Calculated properties

Within DFT-LDA, Nb3MoS8 in Cm (+2.4% biaxial strain in the (100) plane, other dimensions held) is found to have an electronic DOS in a window of about ±0.4 eV centered on the Fermi energy of 0.536 states/eV per atom.
ScIn2Al2N5 in C2/m was studied in PET-OMat-S (machine-learned potential), where its bulk modulus K equals 191 GPa.
YAlN<sub>2</sub> in R-3m was studied in DFT-LDA (remark: without LO-TO splitting), where its maximum zone-center phonon frequency (no LO-TO splitting) equals 637 1/cm.
A sheet of WSeTe was studied in DFT (PBEsol), where its ionization potential (IP) equals 4.86 eV.